Simulation summary

1. aluminum nitride (AlN), S substituting for N next to a N vacancy (SN–VN), charge -2, atom: S with 4 Al at 2.20 to 2.34 Å, part of the defect: r2SCAN ΔSCF (remark: such values missed their lab check, which had only other elements) S 2p core-level shift with respect to S_N in the +1 charge state -1.79 eV, S 2p initial-state CLS vs. S_N (q = +1) -1.54 eV, final-state component of the S 2p CLS (vs. S_N with q = +1) -0.25 eV
2. a free-standing (0001) film of 7 cation layers cut from α (corundum, R-3c) Al2O3, indexed on a 4.8 × 4.8 × 13.0 Å cell, 2×2 cell, bare, doped with 2 Mg for Al and 1 O vacancy per 78 Å² cell, dopants in the outermost cation layer: r2SCAN+rVV10 (remark: not checked against measurements) site-averaged magnesium effective coordination number 2.95, average Mg–ligand distance in the first coordination shell 1.844 Å, average q_Bader(Mg) 1.66 e, minimum Mg–Mg separation 3.64 Å, nearest oxygen vacancy–magnesium distance 2.94 Å, average change in bond vectors far from the dopants 0.00 Å
3. GeS2 (amorphous), one Xe atom, at one cell's lowest site, centred 3.81 Å from the nearest atom of the undisturbed glass, closest contact Xe to S 3.88 Å: r2SCAN on r2SCAN+rVV10 geometries (remark: not checked against measurements; a learned potential made the glass) energy of solution from the gas phase (negative if energetically favourable) -0.07 eV
4. CH3OH* → CH3O* + H* on Ir(111) precovered with 2.9 CH2CHCH2/nm², 1.03 nm² cell: r2SCAN+rVV10//rev-vdW-DF2 (remark: the same calculation in rev-vdW-DF2 missed its lab check on clean surfaces' barriers; it binds differently on the clean surface) E_TS(covered) − E_TS(clean), both relative to the gas phase 0.01 eV
5. C (space group Fd-3m), Ag on C's site, net spin 3 μB at charge 0 and 2 μB at charge -1: DFT-HSE06 (remark: the spin is unsure; such values missed their lab check) emission FWHM at 0 K for hole capture in charge state -1 0.18 eV
6. dissociation of adsorbed SiClN(CH3)2 to adsorbed N(CH3)2 and SiCl on Sc/Si-terminated ScSi(010) (c < a < b setting): optB88-vdW//rev-vdW-DF2 (remark: not checked against measurements; a bond is so stretched that an adsorbate may be little more than its pieces) energy change of the surface reaction, each species adsorbed on its own -0.91 eV
7. amorphous Ga2O3, one Kr atom, at one cell's bottleneck, in a ring of 6 Ga and 6 O atoms, centred 1.69 Å from the nearest atom of the undisturbed glass, closest contact Kr to O 2.55 Å: r2SCAN on r2SCAN+rVV10 geometries (remark: not checked against measurements; a learned potential made the glass; bonds of the glass change) E_TS − E_gas for permeation (TS: highest point of the easiest path through the glass, gas: free-gas reference state) 4.97 eV, migration energy E_m (deepest site to the peak of the lowest-barrier path across the glass) 3.44 eV
8. reaction Cu(hfac)(vtms)* → Cu(CF3C(O)CC(CF3)O)(vtms)* + H* on Cu(111), hfac: hexafluoroacetylacetonate, vtms: vinyltrimethylsilane, SiC5H12: harmonic transition-state theory on r2SCAN+rVV10//rev-vdW-DF2 (remark: the same calculation in rev-vdW-DF2 missed its lab check on barriers) log10 of the forward rate coefficient in s⁻¹ at 200 °C -6.9, log10 of the forward rate coefficient in s⁻¹ at 300 °C -3.5, log10 of the forward rate coefficient in s⁻¹ at 400 °C -1.1, lg(k_rev/s⁻¹) at 300 °C, site-normalised, unit coverages -2.6, log10 of the reaction probability per incident gas molecule at 300 °C -6.6
9. orthorhombic yttrium trifluoride (space group Pnma, orthorhombic), H substituting for F (HF), on the 8d site with 3 Y + 8 F neighbours at a mean 2.55 Å: DFT-r2SCAN H site-projected magnetic moment inside the PAW augmentation sphere, defect charge -1 0.00 Bohr magnetons, H site-projected magnetic moment inside the PAW augmentation sphere, defect charge -3 0.00 Bohr magnetons
10. reaction H2* → 2 H* on Rh(211) precovered with 2.2 hfac per nm², 1.78 nm² cell, hfac: hexafluoroacetylacetonate: harmonic transition-state theory on optB88-vdW//rev-vdW-DF2 (remark: the same calculation in rev-vdW-DF2 missed its lab check on clean surfaces' barriers; the search may have missed a lower arrangement of the layer; any barrier to entering the layer is left out) log10 of the reactive sticking coefficient at 300 °C, neglecting site blocking by the layer -0.2
11. H loss from adsorbed CH3OH to give CH2OH* and H* on Ru(10-15) after preadsorption of 1.8 C5H5 per nm², 1.69 nm² cell: RPBE//rev-vdW-DF2 (remark: the barrier may be too high, as the path starts above the reactants' lowest state; the clean surface's cell may differ in width) E_TS(covered) − E_TS(clean), both relative to the gas phase 0.38 eV
12. amorphous multicomponent oxide with In, Ga and Zn cations in a mole ratio of 5:1:3, Zn atom (bonded to 4 O; 3.13 Å from the defect) at an O vacancy (charge +2; the missing O was bonded to 3 In and 1 Zn; nearest metals Zn at 2.1 Å, In at 2.5 Å, In at 2.6 Å, In at 2.8 Å and Zn at 3.1 Å): DFT-r2SCAN (remark: not checked against measurements; a learned potential made the glass; includes a lasting rearrangement of the glass; without the cell's charged background, about 0.2 eV higher per unit of positive charge; with the core hole its sign may differ) initial-state ΔBE(Zn 1s) vs. the Zn mean in the defect-free film -0.30 eV, initial-state Zn 1s core-level shift (CLS) from the same atom's binding energy in the pristine structure -0.17 eV
13. reaction Ru(acac)(CO)2* → Ru(CO)2* + acac* on Al/Ru-terminated RuAl(110), acac: acetylacetonate: harmonic transition-state theory on RPBE//rev-vdW-DF2 (remark: DFT didn't follow the whole path) log10 of the forward rate coefficient in s⁻¹ at 200 °C 1.7, log10 of the forward rate coefficient in s⁻¹ at 300 °C 3.6, log10 of the forward rate coefficient in s⁻¹ at 400 °C 4.9, lg(k_rev/s⁻¹) at 300 °C, site-normalised, unit coverages 6.0
14. the second intermediate in the aqueous oxidation of the Ge-Si bond of GeH(OH)2-SiH3 (a cluster model of SiGe) by H2O2 with HF, 3 further explicit waters, etchant at 1 mol/L, its parts already together, multistep oxidation; at this point: with the bond broken and nothing in its place: B3LYP-D4/C-PCM Ge–Si distance to the leaving group 5.962 Å
15. zinc-blende SiGe, P substituting for Ge next to a Si vacancy (PGe–VSi), an ordered alloy, net spin 1 μB at charge 0 and 2 μB at charge -1: DFT-r2SCAN (remark: the spin is unsure; this method missed its lab check) (0/−) thermodynamic transition level above the valence band edge 0.28 eV, (0/−) thermodynamic transition level below the conduction band edge 0.49 eV
16. Si3Ge (space group P-4m2) with substitutional P occupying 0.521% of the Si sublattice (1.9×10²⁰ atoms/cm³), ordered alloy, periodic array of neutral dopants, site beside 4 Si, at the undoped r2SCAN lattice, site symmetry -42m, no spin-orbit coupling: LAK on r2SCAN geometries (remark: the same calculation in HSE06 missed its lab check; another form is close in energy, and other methods may prefer it) calculated band gap change of the undoped host at the same electron concentration in a jellium background 0.002 eV
17. α-aluminium oxide, C substituting for O next to Ga substituting for Al (CO–GaAl), charge 0, spin 1, about C1 symmetry, nucleus: Al with 5 O at 1.83 to 2.06 Å and 1 C at 2.08 Å, 2.08 Å from the atom with the most spin: DFT-HSE06 (remark: the isotropic part lacks core polarization) isotropic hyperfine parameter a for ²⁷Al 33.1 MHz, ²⁷Al dipolar hyperfine coupling b (A_∥ = a_iso + 2b) 6.01 MHz
18. wurtzite-type Al0.67Sc0.33N(0001) capacitor with Ti-terminated TiN(111) electrodes at zero bias, 8 cation planes thick, ordered alloy with zigzag chains of the rarer cation, rock-salt TiN strained to fit the film, abrupt single-domain model, with Sc in place of all the outermost cations at its top interface, polarized toward the top interface, at the interface that the polarization points toward: r2SCAN+rVV10 (remark: not checked against measurements; the electrode is strained by up to 5.6%; the film reconstructed here) N(film)–Ti(electrode) contacts per unit interface area 10.9 per nm², minimum d(N–Ti) across the interface (film N, electrode Ti) 2.12 Å, mean interfacial bond length between film N and electrode Ti 2.12 Å, Sc(film)–Ti(electrode) contacts per unit interface area 43.4 per nm², minimum d(Sc–Ti) across the interface (film Sc, electrode Ti) 2.92 Å, mean interfacial bond length between film Sc and electrode Ti 3.45 Å
19. a single Ir adatom on Ti(0001) under 3% of biaxial compression: r2SCAN+rVV10 (remark: this method missed its lab check on metal adatoms; the clean slab's structure differs between functionals) atomic adsorption energy with respect to the isolated atom (negative means binding) -8.210 eV
20. gas-phase abstraction Ru(CH2CHCH2)2(cod) + CH3 → Ru(cyclo[CH2CH2CHCHCH2CHCHCH])(CH2CHCH2)2 + CH4, cod: 1,5-cyclooctadiene: ωB97M-V//ωB97X-D3(BJ) (remark: this method missed its lab check on activation energies) ΔH‡(298 K) relative to separated reactants on the doublet surface 34.8 kJ mol⁻¹
21. tetragonal polymorph of HfO2 (P42/nmc) with 3.12% of its cation sites taken by Sr and 3.12% by W, stress-free, one quasi-random Hf30SrWO64 cell: r2SCAN+rVV10 (remark: the tetragonal cell is distorted, and is tetragonal only on average) ρ 10.323 g/cc, effective frequency of the polar phonons 204 1/cm
22. quartz (silicon dioxide) (space group P3221, trigonal), As substituting for Si next to Zr substituting for Si (AsSi–ZrSi), net spin 0 μB at charge +1 and 1 μB at charge 0: DD-r2SCAN (remark: one charge is never the lowest (negative U); such values missed their lab check) vertical transition energy for radiative electron capture, initial charge state +1 1.33 eV, vertical optical transition energy for electron ionization at q = 0 7.87 eV, vertical emission energy for radiative hole capture at charge state 0 2.71 eV, vertical valence-band-to-defect transition energy, initial charge +1 9.26 eV
23. Ni(CH2CHCH2)2 + O → Ni(CH2CHCH2) + CH2CHCH2O reaction with all species adsorbed on Ni(111): harmonic transition-state theory on RPBE//rev-vdW-DF2 (remark: the saddle is only one stage's, and another may be higher; DFT didn't follow the whole path) log10 of the forward rate coefficient in s⁻¹ per surface site at 200 °C, for unit coverages of the reactants 1.3, log10 of the forward rate coefficient in s⁻¹ per surface site at 300 °C, for unit coverages of the reactants 3.4, log10 of the forward rate coefficient in s⁻¹ per surface site at 400 °C, for unit coverages of the reactants 4.9, lg(k_rev/s⁻¹) at 300 °C, site-normalised, unit coverages 3.5
24. a shorted capacitor of wurtzite Al0.67Sc0.33N (0001) between Ru(0001) electrodes, 8 cation planes thick, ordered alloy with zigzag chains of the rarer cation, hcp Ru strained to fit the film, abrupt single-domain model, with 1/3 N added for each outermost cation at its top interface, polarized away from the top interface: r2SCAN+rVV10 (remark: not checked against measurements; includes any change in the interface's reconstruction) energy of the N-enriched interface relative to the stoichiometric one (N2 reservoir at 0 K, no corrections) 0.79 eV per N added